Computed values

With PBE+D3(BJ), we obtain for ordered Ga₂S₁.₅Te₁.₅ (space group Cm) an avg. 1NN shell distance (Ga site) of 2.682 Å.
With PBEsol, we obtain for PbGa₉ (space group C2) an avg. 1NN shell distance (Ga site) of 2.789 Å.
Calculations on InGaNSb (space group Cm) with rVV10 yield an avg. 1NN shell distance (Ga site) of 1.976 Å.
With r2SCAN+rVV10, we obtain for Ga2B4N5As (space group Cm) an avg. 1NN shell distance (Ga site) of 1.848 Å.
Calculations on GaAlO₃ (space group R3) (on the lattice of InAlO3) with PBEsol (remark: doubtful: the result may have an error that comes from the set-up or the analysis) yield an avg. 1NN shell distance (Ga site) of 2.059 Å.